| formula | system | method | remark | total ionization cross section at an incident electron energy of 70 eV [Å²] | total ionization cross section at an incident electron energy of 100 eV [Å²] | total ionization cross section at an incident electron energy of 200 eV [Å²] | total ionization cross section at an incident electron energy of 500 eV [Å²] | total ionization cross section at an incident electron energy of 1000 eV [Å²] |
|---|---|---|---|---|---|---|---|---|
| gaseous TeOF | name: fluorooxotellurium | binary-encounter-Bethe (BEB) theory on G0W0 levels//ωB97X-D3(BJ) | not checked against measurements | 7.02 | 7.03 | 5.86 | 3.59 | 2.21 |
| gaseous SeBr | name: selenium monobromide | binary-encounter-Bethe (BEB) theory on G0W0 levels//ωB97X-D3(BJ) | not checked against measurements | 8.69 | 8.00 | 5.85 | 3.22 | 1.90 |